{"compound": "Mg₂LaPd", "space_group": "Cmcm, no. 63", "system": "lead on the magnesium site (Pb_Mg), 1 in every 12 substituted", "method": "PBEsol+SOC", "substitution energy E_sub [eV]": -0.48}
{"compound": "Ba4GeTeI2", "space_group": "P2/m", "system": "N substituting for Ge, 1 in 4", "method": "PBEsol+D3(BJ)", "remark": "doubtful: it includes the strain energy of another functional's geometry", "substitution energy E_sub [eV]": 0.00}
{"compound": "VMoB2", "space_group": "Pmc21", "method": "RPA@r2SCAN", "formation energy per atom [eV per atom]": -0.68}
{"compound": "Y₆PtZn₅ (010) surface", "space_group": "Cmmm, no. 65", "system": "22.3 Å slab", "method": "PBEsol", "E_surf [J/m^2]": 1.21}
{"compound": "BaCaC2O6", "space_group": "P21/m", "system": "B substituting for C (site 2 of 2), 1 in 8", "method": "r²SCAN", "total magnetic moment per cell [Bohr magnetons]": 1, "largest local magnetic moment (spin contribution) [Bohr magnetons]": 0.388}
{"compound": "Sc₅Ag₄Zn (101) surface", "space_group": "P4/mmm, no. 123", "system": "13.2 Å slab", "method": "r2SCAN+D3(BJ)-ATM", "work function Φ [eV]": 3.48}
{"compound": "InGa₃P₃As", "space_group": "Amm2, no. 38", "system": "neutral phosphorus on the indium site (P_In), 32-atom cell, chemical potentials of the pure elements", "method": "HSE06", "remark": "doubtful: it includes the strain energy of another functional's geometry", "formation energy [eV]": 2.80}
{"compound": "Mg₂Cd₃Se₂Te₃ (100) surface", "space_group": "I-4m2, no. 119", "system": "4.5 Å slab", "method": "HSE06", "mean nearest-neighbour distance [Å]": 2.652, "height difference between the highest and lowest nuclei in the film [Å]": 3.042, "shortest interatomic distance d_min [Å]": 2.573}
{"compound": "In₆P₄SbAs", "space_group": "C222, no. 21", "method": "B1WC", "theoretical band-gap energy [eV]": 0.74}
{"compound": "Mn₅FeGeGa", "space_group": "Amm2, no. 38", "method": "HSE06", "theoretical band-gap energy [eV]": 0.00}
{"compound": "Ba₄Sc₃O₁₀", "space_group": "I4/mmm, no. 139", "system": "lanthanum on the barium site (La_Ba) (12-fold site), 1 in every 8 substituted", "method": "r²SCAN", "DOS within ~0.4 eV of EF [states/eV per atom]": 0.902}
{"compound": "Zr5Pb3Te", "space_group": "P63/mcm", "system": "neutral Zr vacancy (8-fold site), 36-atom cell, from the pure elements", "method": "PET-OMAD-S (machine-learned potential)", "formation energy [eV]": 1.94}
{"compound": "In₆GaP₅As₂", "space_group": "Cm, no. 8", "method": "r²SCAN", "lattice constant a [Å]": 7.225, "cell parameter along the b axis [Å]": 4.172, "unit cell dimension c [Å]": 24.02}
{"compound": "KVSe₂", "space_group": "P6₃/mmc, no. 194", "method": "PBEsol", "atomic volume [Å³ per atom]": 20.7}
{"compound": "Ta₃TiSi₄", "space_group": "Cmc2₁, no. 36", "method": "r²SCAN", "DOS within ~0.4 eV of EF [states/eV per atom]": 0.476, "TiSi–TaSi mixing energy (Pnma endmembers as reference) [meV/atom]": -17.13}
{"compound": "MoMn₂B₄", "space_group": "Immm, no. 71", "system": "neutral boron on the manganese site (B_Mn), periodic cell with 35 atoms", "method": "r²SCAN", "avg. 1NN radial relaxation around the defect (+ outward, − inward) [Å]": -0.039, "largest displacement magnitude among host-lattice atoms [Å]": 0.136}